Simulation summary

compound & space group & method & remark & formation energy per atom [eV/atom] \\
\hline
orthorhombic tungsten molybdenum oxide W$_2$MoO$_9$ & Cmmm & GGA-PBE & doubtful: it includes the strain energy of another functional's geometry & -2.02 \\
rhombohedral CoNi$_3$ intermetallic & R-3m & PET-OMat-S (machine-learned potential) & - & 0.00 \\